Calculations on the Si_B defect in h-BN [P63/mmc] (at the measured lattice, charge 0, spin 1/2, about C3v symmetry, nucleus: B with 3 N at 1.43 to 1.46 Å, 2.63 Å from the atom with the most spin, mean of 6 alike) with HSE (remark: in a test radical the isotropic part was over 25% off the all-electron value) yield an a_iso(¹¹B) of -1.58 MHz and a ¹¹B anisotropic hyperfine constant b (A∥ = a + 2b) of -0.71 MHz. With r2SCAN on HSE06 geometries, we obtain for a nearest-neighbor Sc_Si–B_Si pair in 4H-CSi [P63mc] (4H polytype, charge -1, spin 1/2, on the hexagonal site of Si and the quasi-cubic site of Si, about Cs symmetry, nucleus: B with 4 C at 1.69 to 1.82 Å, part of the defect, 1.69 Å from the atom with the most spin) (remark: in a test radical the isotropic part was over 25% off the all-electron value) an a_iso(¹¹B) of -25.3 MHz and a ¹¹B anisotropic hyperfine constant b (A∥ = a + 2b) of 1.51 MHz.